Simulation summary

bare (111) face of copper, reaction [C5H7O2]* + Zr(NMe2)4 → NMe2* + [C5H7O2]Zr(NMe2)3* (Zr(NMe2)4 = tetrakis(dimethylamido)zirconium) at a full inhibitor layer of acetylacetone (enol) (bound by Hacac → C5H7O2* + ½ H2; 2.7 per nm²), less one molecule per cell,, 1.48 nm² surface unit cell, gas-phase pressure of 10 Pa by transition-state theory on rev-vdW-DF2//r2SCAN+rVV10 (remark: not checked against measurements; a product has no bond to the surface, and might desorb; from a constrained structure, not a true saddle; the product can fall back, so it assumes a further step that takes 1 s; with estimated vibrations) -> log₁₀ of the net reaction rate per surface site (s⁻¹) at 150 °C, side reactions ignored 3.4, log₁₀ of the net reaction rate per surface site (s⁻¹) at 250 °C, side reactions ignored -0.5, log₁₀ of the net reaction rate per surface site (s⁻¹) at 350 °C, side reactions ignored -3.2
clean TiN(100), reaction ZnEt2 → ZnEt* + Et* (ZnEt2 = diethylzinc), 1.16 nm² surface unit cell, gas-phase pressure of 10 Pa by transition-state theory on rev-vdW-DF2//r2SCAN+rVV10 (remark: this method missed its lab check on sticking probabilities; the product can fall back, so it assumes a further step that takes 1 s; with estimated vibrations) -> log₁₀ of the net reaction rate per surface site (s⁻¹) at 150 °C, side reactions ignored -10.0, log₁₀ of the net reaction rate per surface site (s⁻¹) at 250 °C, side reactions ignored -10.7, log₁₀ of the net reaction rate per surface site (s⁻¹) at 350 °C, side reactions ignored -11.1, log₁₀ of the net reaction rate per surface site (s⁻¹) at 450 °C, side reactions ignored -11.4
NH2/NH-terminated amorphous Si3N4 (4.3 NH2/nm², 4.3 NH/nm²), reaction triazole → C2H2N3* + H* (by N-H scission, opening one of the surface's Si-N bonds; triazole = 1,2,4-triazole), 1.16 nm² surface unit cell, gas-phase pressure of 10 Pa by transition-state theory on r2SCAN+rVV10 (remark: this method missed its lab check on sticking probabilities; a lower path may exist; an unconfirmed saddle; its edge-sharing tetrahedra may be unusually reactive; one patch of a glass that a learned potential made; the product can fall back, so it assumes a further step that takes 1 s; the slab has a lower form; with estimated vibrations) -> log₁₀ of the net reaction rate per surface site (s⁻¹) at 150 °C, side reactions ignored -3.0, log₁₀ of the net reaction rate per surface site (s⁻¹) at 250 °C, side reactions ignored -5.1, log₁₀ of the net reaction rate per surface site (s⁻¹) at 350 °C, side reactions ignored -6.5, log₁₀ of the net reaction rate per surface site (s⁻¹) at 450 °C, side reactions ignored -7.5
bare (0001) face of ruthenium, reaction Ta(NMe2)5 → Ta(NMe2)4* + NMe2* (Ta(NMe2)5 = pentakis(dimethylamido)tantalum) at a full inhibitor layer of acetylacetone (enol) (bound by Hacac → C5H7O2* + ½ H2; 2.5 per nm²), 1.57 nm² surface unit cell, gas-phase pressure of 10 Pa by transition-state theory on rev-vdW-DF2//r2SCAN+rVV10 (remark: not checked against measurements; from a constrained structure, not a true saddle; the final products' energy is unknown; the inhibitors move aside, over an unknown barrier; with estimated vibrations) -> log₁₀ of the net reaction rate per surface site (s⁻¹) at 150 °C, side reactions ignored -29.1, log₁₀ of the net reaction rate per surface site (s⁻¹) at 250 °C, side reactions ignored -24.8, log₁₀ of the net reaction rate per surface site (s⁻¹) at 350 °C, side reactions ignored -21.9
amorphous HfO2 with 6.7×10¹⁴ OH/cm², reaction [C6H6N]* + MoO2Cl2 → Cl* + [C6H6N]MoO2Cl at a full inhibitor layer of aniline (bound by aniline + OH* → C6H6N* + H2O; 4.2 per nm²), 1.19 nm² surface unit cell, gas-phase pressure of 10 Pa by transition-state theory on rev-vdW-DF2//r2SCAN+rVV10 (remark: not checked against measurements; an unconfirmed saddle; in the adsorbed product the ligand only bridges to the surface; one patch of a glass that a learned potential made; with estimated vibrations) -> log₁₀ of the net reaction rate per surface site (s⁻¹) at 250 °C, side reactions ignored -7.2, log₁₀ of the net reaction rate per surface site (s⁻¹) at 400 °C, side reactions ignored -6.0, log₁₀ of the net reaction rate per surface site (s⁻¹) at 550 °C, side reactions ignored -5.2
amorphous Al2O3 with 7.2×10¹⁴ OH/cm², reaction O-H* + Hf(NMe2)4 → O-Hf(NMe2)3* + HNMe2 (Hf(NMe2)4 = tetrakis(dimethylamido)hafnium) at a full inhibitor layer of acetic acid (bound by AcOH + OH* → C2H3O2* + H2O; 5.4 per nm²), 1.11 nm² surface unit cell, gas-phase pressure of 10 Pa by transition-state theory on HSE06-D3(BJ)//r2SCAN+rVV10 (remark: not checked against measurements; a surface atom is drawn up, over an unknown barrier; one patch of a glass that a learned potential made; the reference layer relaxed to a lower form; the slab has a lower form; with estimated vibrations) -> log₁₀ of the net reaction rate per surface site (s⁻¹) at 150 °C, side reactions ignored -21.8, log₁₀ of the net reaction rate per surface site (s⁻¹) at 250 °C, side reactions ignored -18.7, log₁₀ of the net reaction rate per surface site (s⁻¹) at 350 °C, side reactions ignored -16.5
amorphous WO3 with 4.1 OH per nm² (a model of tungsten's native oxide), reaction HfCp(OMe)3 → Hf(C5H5)(OMe)2* + OMe* (HfCp(OMe)3 = (cyclopentadienyl)trimethoxohafnium), 1.46 nm² cell, gas at 10 Pa by transition-state theory on r2SCAN+rVV10 (remark: this method missed its lab check on sticking probabilities; a lower path may exist; a structure isn't fully relaxed; one patch of a glass that a learned potential made; other bonds change too; the adsorbed molecule has a nearly broken bond; the product can fall back, so it assumes a further step that takes 1 s; with estimated vibrations) -> log₁₀ of the net reaction rate per surface site (s⁻¹) at 150 °C, side reactions ignored -3.3, log₁₀ of the net reaction rate per surface site (s⁻¹) at 250 °C, side reactions ignored -3.3, log₁₀ of the net reaction rate per surface site (s⁻¹) at 350 °C, side reactions ignored -5.7, log₁₀ of the net reaction rate per surface site (s⁻¹) at 450 °C, side reactions ignored -7.5
amorphous SiO2 with a methylated surface, used as a model of SiOCH, having 2.8 Si-CH3 and 1.4 OH per square nanometer, reaction Mo(MeCp)(CO)2(NO) → Mo(MeCp)(CO)(NO)* + CO (Mo(MeCp)(CO)2(NO) = dicarbonyl(methylcyclopentadienyl)(nitrosyl)molybdenum), 1.45 nm² surface unit cell, gas-phase pressure of 10 Pa by transition-state theory on HSE06-D3(BJ)//r2SCAN+rVV10 (remark: r2SCAN+rVV10 missed its lab check on sticking probabilities; from a constrained structure, not a true saddle; one patch of a glass that a learned potential made; the slab may have a lower form; with estimated vibrations) -> log₁₀ of the net reaction rate per surface site (s⁻¹) at 150 °C, side reactions ignored -13.1, log₁₀ of the net reaction rate per surface site (s⁻¹) at 250 °C, side reactions ignored -11.0, log₁₀ of the net reaction rate per surface site (s⁻¹) at 350 °C, side reactions ignored -9.6, log₁₀ of the net reaction rate per surface site (s⁻¹) at 450 °C, side reactions ignored -8.5